* gas-phase dissociative electron attachment e⁻ + IrMeF → IrF + CH3⁻: CCSD(T)//ωB97X-D3(BJ) (remark: not checked against measurements; includes a large, rough spin-orbit shift; a ground state's spin is unsure) thermochemical threshold energy at 0 K 2.85 eV
* gas-phase dissociative ionization e⁻ + Zr(OMe) → Zr + OCH3⁺ (rearranged) + 2 e⁻: r2SCAN-D4//ωB97X-D3(BJ) (remark: not checked against measurements; an atom's spin-orbit lowering may be too small) thermochemical threshold energy at 0 K 12.13 eV
* dipolar dissociation (DD) channel e⁻ + RhCl₂(OH) → Cl⁻ + [RhCl(OH)]⁺ + e⁻ (gas phase): PBE0-D3(BJ)//ωB97X-D3(BJ) (remark: not checked against measurements; a ground state's spin is unsure) thermochemical threshold energy at 0 K 8.47 eV
* the gas-phase dissociative ionization e⁻ + Fe(CO)2 → Fe(CO) + CO⁺ + 2 e⁻: ωB97M-V//ωB97X-D3(BJ) (remark: not checked against measurements; a ground state's spin is unsure) thermochemical threshold energy at 0 K 15.67 eV
* gas-phase electron-impact dissociative ionization V(O)H₃ + e⁻ → O⁺ + VH₃ + 2e⁻: CCSD(T)//ωB97X-D3(BJ) (remark: not checked against measurements; some of this molecule's thresholds have a large triples correction) thermochemical threshold energy at 0 K 20.14 eV
* ionizing electron collision that splits a free ReF molecule to give F + Re⁺ + 2e: CCSD(T)//ωB97X-D3(BJ) (remark: not checked against measurements; includes a large, rough spin-orbit shift; a ground state's spin is unsure) thermochemical threshold energy at 0 K 12.02 eV
* gas-phase ion-pair formation e⁻ + AlCl2(NEt2) → AlCl2⁻ + NEt2⁺ (rearranged) + e⁻: r2SCAN-D4//ωB97X-D3(BJ) (remark: not checked against measurements) thermochemical threshold energy at 0 K 6.81 eV
* gas-phase DEA reaction TaCl₂Br + e⁻ → TaClBr⁻ + Cl: PBE0-D3(BJ)//ωB97X-D3(BJ) (remark: not checked against measurements; a ground state's spin is unsure) thermochemical threshold energy at 0 K 3.35 eV
* dissociative electron attachment to gas-phase MoCl₃(NH₂) forming NH₂⁻ and MoCl₃: PBE0-D3(BJ)//ωB97X-D3(BJ) (remark: not checked against measurements) thermochemical threshold energy at 0 K 2.49 eV
* the gas-phase dissociative electron attachment e⁻ + GaF3(OMe2) → GaF2(OMe2)⁻ (as loosely held pieces) + F: ωB97M-V//ωB97X-D3(BJ) (remark: not checked against measurements) thermochemical threshold energy at 0 K 3.10 eV
* gas-phase DEA reaction TiF₂ + e⁻ → TiF⁻ + F: CCSD(T)//ωB97X-D3(BJ) (remark: not checked against measurements) thermochemical threshold energy at 0 K 5.50 eV
* the gas-phase dissociative electron attachment e⁻ + AsH2(NEt2) → AsH2⁻ + NEt2: B2GP-PLYP-D3(BJ)//ωB97X-D3(BJ) (remark: not checked against measurements) thermochemical threshold energy at 0 K 1.10 eV